First-principles data

HN₃Si₂ [Cmc2₁, #36] by r2SCAN shifted to the HSE06 gap -> static refractive index n(0) 1.85, ε∞ 3.43, n at 589 nm 1.87, long-wavelength birefringence 0.041, 589 nm birefringence 0.042, Abbe number (νd) 57
PtSi₃Sr₂ [P6/mmm, #191] by r²SCAN -> Pt–Si nearest-neighbor distance 2.38 Å, Sr–Si nearest-neighbor distance 3.33 Å
Ca₂Fe₂GaLaO₈ [Pm, #6] by r2SCAN+U -> spacing between the uppermost valence band and the next one of like spin 0.00 eV
Ge₅La₅Pt₂ [C2/m, #12] by r²SCAN -> elastic stiffness C11 126 GPa, elastic stiffness C12 62.1 GPa, elastic stiffness C13 39.5 GPa, elastic stiffness C22 134 GPa, elastic stiffness C23 59.6 GPa, elastic stiffness C33 90.3 GPa
SrPb5S6 [C2/m] by r2SCAN+rVV10 -> Sr–S nearest-neighbor distance 2.97 Å, Pb–S nearest-neighbor distance 2.98 Å
Ga₃Sn₃Y₂ [Pmmm, #47] by r²SCAN -> real permittivity ε′ at 633 nm -18, ε2 at 633 nm 29
Cl₄HgNaRb [P2₁/m, #11] by r2SCAN+rVV10 -> unsigned quadrupole coupling constant (QCC) of Na 2.27 MHz, highest-frequency Na NQR line 1.16 MHz
Ni₂O₆SbY [R3, #146] by r2SCAN+U -> avg. Bader charge (Y) 2.27 e, avg. Bader charge (Ni) 1.31 e, avg. Bader charge (Sb) 3.03 e, avg. Bader charge (O) -1.32 e